| Compound | Symmetry | Case | Method | Remark | Result |
|---|---|---|---|---|---|
| hydroxylated α-Al2O3(0001), with 15.3 bridging OH per nm² | - | Si atom (in C4H13N2Si; bonded to H and 2 N, and to O of the surface) of the adsorbed product of the step O-H* + SiH(NMe2)3 → O-SiH(NMe2)2* + HNMe2, coverage 0.73 per nm² | r2SCAN+rVV10 | the product may have lower forms | silicon–hydrogen bond length 1.47 Å; min. Si-N bond distance 1.74 Å; distance from Si to its farthest bonded N neighbor 1.76 Å; adsorbate–surface Si–O bond length 1.63 Å; vertical position with respect to the top non-H surface atom prior to adsorption 1.8 Å |
| Si(100)-(2×1):H with H–Si–Si–H dimers | - | surface Si atom (bonded to H and 2 Si, and to N of the adsorbate; 0.1 Å above the adsorbate-free surface's top heavy atom) beside reacted Co(CO)3(NO) (inserted into a surface Si-Si bond), coverage 0.85 per nm² | r2SCAN+rVV10 | other products may be lower | silicon–hydrogen bond length 1.49 Å; smallest bonded Si–Si distance 2.34 Å; longest Si–Si bond length 2.36 Å; r(Si_surf–N_ads) 1.78 Å |
| Si0.5Ge0.5(100)(2×1) surface with one hydrogen atom bonded to each end of every dimer | - | surface Si atom (bonded to H and 2 Ge, and to O of the adsorbate; 0.6 Å above the adsorbate-free surface's top heavy atom) beside reacted O2 (inserted into a surface Si-Si bond), coverage 0.82 per nm² | r2SCAN+rVV10 | one random arrangement of the alloy; other products may be lower | silicon–hydrogen bond length 1.49 Å; min. Si-Ge bond distance 2.41 Å; distance from Si to its farthest bonded Ge neighbor 2.42 Å; r(Si_surf–O_ads) 1.68 Å |
| (2×2)-O_hcp/Ru(0001) at θ_O = 0.25 | - | Si atom (bonded to 2 H and 2 Cl) of intact adsorbed SiH2Cl2, coverage 0.99 per nm² | r2SCAN+rVV10 | at best metastable, as a reacted form is lower | silicon–hydrogen bond length 1.47 Å; min. Si-Cl bond distance 2.04 Å; distance from Si to its farthest bonded Cl neighbor 2.10 Å; vertical position with respect to the top non-H surface atom prior to adsorption 2.3 Å |
| (0001) face of beta-Si3N4 bearing 6.0 NH2 and 6.0 NH species per square nanometre | - | Si atom (in H2ISi; bonded to 2 H and I, and to N of the surface) of the adsorbed product of the step N-H* + SiH2I2 → N-SiH2I* + HI, coverage 0.67 per nm² | r2SCAN+rVV10 | the product may have lower forms | silicon–hydrogen bond length 1.48 Å; silicon–iodine bond length 2.50 Å; adsorbate–surface Si–N bond length 1.68 Å; vertical position with respect to the top non-H surface atom prior to adsorption 1.6 Å |
| HfO2 | Pca21 | silicon–hydrogen defect pair (Si_Hf–H_i), charge -1, C1 symmetry | DFT (r2SCAN) | - | bond length r(Si–H) in the defect centre 1.398 Å; total magnetic moment (spin contribution) 0 Bohr magnetons |
| bare Ir(111) surface | - | Si atom (in SiH; bonded to H, and to 3 Ir of the surface; one of 2 alike) of reacted Si2H6 (split into H2Si2 (on Ir) and 4 × H (on Ir)), coverage 0.98 per nm² | r2SCAN+rVV10 | other products may be lower | silicon–hydrogen bond length 1.48 Å; min. Si-Ir bond length (to surface) 2.26 Å; longest Si–Ir bond length to the surface 2.34 Å; vertical position with respect to the top non-H surface atom prior to adsorption 1.8 Å |
| clean C54-TiSi2(001) | - | surface Si atom (bonded to H, Si and 4 Ti; level with the adsorbate-free surface's top heavy atom) beside reacted AsH3 (split into AsH2 (on Si and Ti) and H (on Si and Ti)), coverage 0.64 per nm² | r2SCAN+rVV10 | the thin slab distorts; the surface is metastable, as it has a lower form; other products may be lower | silicon–hydrogen bond length 1.62 Å; Si–Si bond length 2.53 Å; min. Si-Ti bond distance 2.58 Å; distance from Si to its farthest bonded Ti neighbor 3.01 Å |
| dehydrated amorphous SiO2 with strained, exposed Si sites and 1.4 free OH/nm² | - | surface Si atom (bonded to H and 3 O; 1.3 Å below the adsorbate-free surface's top heavy atom) beside reacted SiHCl3 (split into Cl3Si (on O) and H (on Si)), coverage 0.69 per nm² | r2SCAN+rVV10 | one small patch, and a learned potential made the glass; the surface is metastable, as it has a lower form; other products may be lower | silicon–hydrogen bond length 1.46 Å; min. Si-O bond distance 1.63 Å; distance from Si to its farthest bonded O neighbor 1.65 Å |
| clean Si-Co-Si trilayer-terminated CoSi2(111) | - | Si atom (in C8H21N2Si; bonded to H and 2 N, and to Co of the surface) of reacted SiH2(NHtBu)2 (split into C8H21N2Si (on Co and Si) and H (on Co and Si)), coverage 0.91 per nm² | r2SCAN+rVV10 | other products may be lower | silicon–hydrogen bond length 1.48 Å; min. Si-N bond distance 1.71 Å; distance from Si to its farthest bonded N neighbor 1.89 Å; adsorbate–surface Si–Co bond length 2.28 Å; vertical position with respect to the top non-H surface atom prior to adsorption 1.8 Å |
| zinc-blende GaAs | F-43m | Si on Ga's site next to interstitial H, charge 0, C3v symmetry | HSE06 at r2SCAN's lattice | - | bond length r(Si–H) at the defect centre (64-site cell, one-point Brillouin-zone sampling) 1.526 Å |